Simulation summary

| crystal | theory | volumetric mass density [g cm⁻³] | decomposition energy ΔEd (compound minus competing phases) [meV atom⁻¹] | atomisation energy per atom [eV per atom] | DOS at the Fermi level [per eV per atom] | observed |
|---|---|---|---|---|---|---|
| Nb2CAs MAX phase | DFT (r2SCAN) | 7.88 | -6 | 6.59 | 0.33 | density = 8.05 g/cm³ |